crystal	symmetry	case	functional	result
ordered Mg₀.₇₅Hg₀.₂₅Se	P4̄3m	biaxial ε∥ = +0.8%, (111) plane	r²SCAN	V/N 27.2 Å³ per atom
Sn₂TeSe₆	C2/m	-	LDA	arithmetic mean of the Voigt and Reuss shear moduli 18.72 GPa; E_Hill 47.54 GPa; Poisson's ratio (Voigt–Reuss–Hill average) 0.270